DFT results

The reaction O-H* + MoCl5 → O-MoCl4* + HCl at a full inhibitor layer of bis(dimethylamino)dimethylsilane (bound by SiMe2(NMe2)2 + H* → SiC4H12N* + C2H7N; 0.7 per nm²) on methylated amorphous SiO2 with 2.8 × 10¹⁴ Si-CH3/cm² and 1.4 × 10¹⁴ OH/cm² (SiOCH model) (1.45 nm² cell) was studied in HSE06-D3(BJ)//r2SCAN+rVV10 (remark: not checked against measurements; its electronic state is in doubt; one patch of a glass that a learned potential made; the slab may have a lower form), where its ΔE_TS (vs. separated reactants) equals 1.66 eV and its transition-state energy difference between the inhibited and uninhibited surfaces (inhibited − uninhibited, each at its best site) equals 1.89 eV.

A Cu_Ti center in anatase TiO2 (charge +2, spin 5/2, about Cs symmetry, nucleus: O with 2 Ti at 1.92 to 1.95 Å and 1 Cu at 1.98 Å, 1.98 Å from the atom with the most spin, mean of 2 alike) was studied in DD-PBE0 on HSE06 geometries (remark: a lower, rearranged state exists), where its isotropic ¹⁷O HFCC equals -13.8 MHz, its anisotropic part b of the ¹⁷O hyperfine interaction (A∥ = a_iso + 2b) equals -4.77 MHz, its C_Q(¹⁷O) equals -4.45 MHz and its N↑ − N↓ in the atom's Voronoi cell equals 0.176 electrons.

the aqueous oxidation of the Si-H bond of Si(GeH3)2(SiH3)-H (a cluster model of SiGe) by HO2⁻ (3 further explicit waters, etchant at 1 mol/L, multistep oxidation) was studied in r2SCAN-D4/SMD//B3LYP-D4 (remark: this method missed its lab check), where its ΔG(separated reactants → reactant complex) at 25 °C equals 28.8 kJ/mol, its Gibbs energy of activation Δ‡G for TS1 measured from the isolated reactants (formation of the Si-O bond, 25 °C) equals 35.1 kJ/mol, its Gibbs free energy change for forming the intermediate adduct from the separated reactants at 25 °C equals 13.2 kJ/mol, its free energy of the second transition state (formation of the H-O bond with cleavage of the Si-H and O-O bonds) with respect to the isolated reactants at 25 °C equals 48.1 kJ/mol and its Gibbs free energy change from the separated reactants to the product complex at 25 °C equals -407.2 kJ/mol.

Within rev-vdW-DF2, the splitting of surface-bound SiH4 into surface-bound SiH3 and one hydrogen adatom on the Si termination of C54-TiSi2(111) precovered with CH3CH(CH3)O at an areal density of 4.4 nm⁻² (1.36 nm² cell) (remark: this method missed its lab check on clean surfaces' barriers; the surface itself rearranges; an adsorbed state may be short-lived; the layer has a lower arrangement that the search missed; counts from the reactant's rearranged layer; the top may be too high, as its layer is in a higher form than the reactant's; the search may have missed a lower arrangement of the layer) is found to have a transition-state energy relative to the separately adsorbed products of 0.67 eV.